Computed values

HSE06 gives a vacancy on an O site near the interface of SiO2 with polar-face 4H-SiC (structure model 3) (5.3 Å into a-SiO2 from interface 1, SiO2/4H-SiC(0001) (Si face), 2 Si neighbors) (remark: one site in one model; shallow levels aren't counted) a thermodynamically stable charge state with EF at the 4H-SiC valence band maximum of 2 e and a q(EF = EC), 4H-SiC of 0.00 e.